Calculated properties

## (101) surface of α-cristobalite SiO2 with 4.9 Q³ silanols/nm², gain peak (mostly the antisymmetric C-H stretch of CH3 bonded to C) in the infrared difference spectrum (after less before, reacting groups only, field normal to the surface, 20 cm-1 line width) of the step Hf-O-H* + ZnEt2 → Hf-O-ZnEt* + C2H6 (earlier: HfCl4 binds at O-H and loses Cl as HCl, then H2O replaces the grafted group's Cl with OH, releasing HCl (three times)), cell area 1.6 nm²
r²SCAN+rVV10 results
remark: such values missed their lab check in r2SCAN+rVV10; the product may have lower forms
band position (harmonic approximation): 3087 cm-1

## β-Si3N4(0001) with 6.0 NH2 and 6.0 NH per nm², band of the bend of NH bonded to two Si (the higher in wavenumber of 2 such; 3 modes per cell) at the reacting site before the step N-H* + HfBr4 → N-HfBr3* + HBr, 1.5 nm² cell
r²SCAN+rVV10 results
remark: such values missed their lab check in r2SCAN+rVV10
intensity-weighted mean harmonic frequency: 1217 cm-1
harmonic wavenumber ν̃ of the deuterated analogue (D instead of H): 1037 cm-1

## (2×1) phase of H-covered Si(001), band of the bend of SiH bonded to three Si (2 modes per cell) at the reacting site before the step H* + H* → H2(g) (at neighbouring atoms of two dimers in one row (Si-H and Sn-H)), cell area 2.4 nm²
r²SCAN+rVV10 results
intensity-weighted mean harmonic frequency: 617 cm-1
harmonic wavenumber ν̃ of the deuterated analogue (D instead of H): 457 cm-1

## HfO2 (Pca21), Ta on Hf's site next to interstitial H, charge -3, C1 symmetry, local vibrational mode: the 2nd highest of 3
r2SCAN results
harmonic wavenumber ν̃: 1327 cm-1
wavenumber ν̃ in the harmonic approximation for ²H on the defect's H site: 955 cm-1

## Ru(0001) (clean), band of the antisymmetric deformation of CH3 bonded to O (2 modes per cell) at the reacting site before the step OMe* → O* + CH3* (earlier: OMe is adsorbed alone), cell area 1.0 nm²
r²SCAN+rVV10 results
remark: such values missed their lab check in r2SCAN+rVV10
intensity-weighted mean harmonic frequency: 1464 cm-1
harmonic wavenumber ν̃ of the deuterated analogue (D instead of H): 1058 cm-1